Simulation summary

RPBE//rev-vdW-DF2 gives SiClCH2CHCH2(ads) → SiCH2CHCH2(ads) + Cl(ads) on Si-terminated PtSi(011) (axes b < a < c) (remark: the barrier may be far too high, as the path may not begin at the reactant's lowest pose) a reaction barrier measured from the adsorbed reactant of 0.65 eV.
RPBE//rev-vdW-DF2 predicts that the reaction CH2C* → CH2* + C* on N-terminated ε-TaN(10-11) has a reaction barrier measured from the adsorbed reactant of 2.09 eV.
optB88-vdW//rev-vdW-DF2 predicts that the reaction Mo(Cp)* → Mo(cyclo[CCHCHCHCH])* + H* on Mo/N-terminated β-Mo2N(001) (remark: the same calculation in rev-vdW-DF2 missed its lab check) has a reaction barrier measured from the adsorbed reactant of 0.81 eV.
r²SCAN+rVV10//rev-vdW-DF2 predicts that the elementary step HCN* → CN* + H* at the Co/Si-terminated (100) surface of CoSi (remark: the same calculation in rev-vdW-DF2 missed its lab check; the slab's lower magnetic state isn't used) has a reaction barrier measured from the adsorbed reactant of 0.61 eV and a transition-state energy referenced to the vapour-phase reactant of -0.87 eV.
rev-vdW-DF2 gives surface decomposition of SiI3OH* to SiI2OH* + I* on the Si termination of tetragonal-phase WSi2(112) (remark: this method missed its lab check) a reaction barrier measured from the adsorbed reactant of 0.18 eV and a transition-state energy referenced to the vapour-phase reactant of -0.64 eV.
optB88-vdW//rev-vdW-DF2 gives the reaction Hdmap* → dmap* + H* on Ni/Si-terminated NiSi(010) (axes b < a < c) (Hdmap: 1-dimethylamino-2-propanol, dmap: 1-dimethylamino-2-propoxide) (remark: the same calculation in rev-vdW-DF2 missed its lab check) a reaction barrier measured from the adsorbed reactant of 0.09 eV and a transition-state energy referenced to the vapour-phase reactant of -1.32 eV.
rev-vdW-DF2 predicts that the loss of one H atom from adsorbed IrH(PF3)2 to the Ir(111) surface, leaving Ir(PF3)2* and H* (remark: this method missed its lab check) has a reaction barrier measured from the adsorbed reactant of 0.15 eV.
optB88-vdW//rev-vdW-DF2 gives surface decomposition of AlFI2* to AlI2* + F* on the Al termination of Al3Ta(110) (remark: the same calculation in rev-vdW-DF2 missed its lab check; the top lies below the separated reactants or products) a reaction barrier measured from the adsorbed reactant of 0.66 eV and a transition-state energy referenced to the vapour-phase reactant of -1.97 eV.
r²SCAN+rVV10//rev-vdW-DF2 gives the reaction Al(CH3)(Cp)* → Al(Cp)* + CH3* on Al/Ir-terminated IrAl(110) (remark: the same calculation in rev-vdW-DF2 missed its lab check) a reaction barrier measured from the adsorbed reactant of 1.72 eV.
RPBE//rev-vdW-DF2 predicts that the reaction HCl* → Cl* + H* on Al-terminated γ-TiAl(110) has a reaction barrier measured from the adsorbed reactant of 0.17 eV and a transition-state energy referenced to the vapour-phase reactant of 0.14 eV.
optB88-vdW//rev-vdW-DF2 gives splitting of CH3NCH* into CH3N* + CH* on the mixed aluminum/nickel-terminated NiAl(110) surface (remark: the same calculation in rev-vdW-DF2 missed its lab check) a reaction barrier measured from the adsorbed reactant of 1.00 eV.
r²SCAN+rVV10//rev-vdW-DF2 predicts that the dissociation of adsorbed CH2C(CH2)CCH into adsorbed CH2C(CH)CCH and adsorbed H on the Ru/Si-terminated (110) surface of CsCl-type RuSi (remark: the same calculation in rev-vdW-DF2 missed its lab check) has a reaction barrier measured from the adsorbed reactant of 0.79 eV.
r²SCAN+rVV10//rev-vdW-DF2 gives the reaction Mo(cyclo[CCHCHCHCH])(Cp)* → Mo(Cp)* + cyclo[CCHCHCHCH]* on Si-terminated Mo3Si(110) (remark: the same calculation in rev-vdW-DF2 missed its lab check) a reaction barrier measured from the adsorbed reactant of 1.04 eV.
RPBE//rev-vdW-DF2 gives the loss of one H atom from adsorbed CHCH(O)CHC to the Ru(0001) surface, leaving CCHCH(C)O* and H* a reaction barrier measured from the adsorbed reactant of 0.34 eV.
optB88-vdW//rev-vdW-DF2 gives Ti(CH3CH(CH3)O)* → Ti* + CH3CH(CH3)O* on TiN(100) (mixed N/Ti termination) (remark: the same calculation in rev-vdW-DF2 missed its lab check) a reaction barrier measured from the adsorbed reactant of 1.39 eV.
optB88-vdW//rev-vdW-DF2 gives surface decomposition of CH3CH(CH3)NCHCH* to CH3C(CH3)NCHCH* + H* on the Si termination of NiSi2(111) (remark: the same calculation in rev-vdW-DF2 missed its lab check) a reaction barrier measured from the adsorbed reactant of 1.43 eV.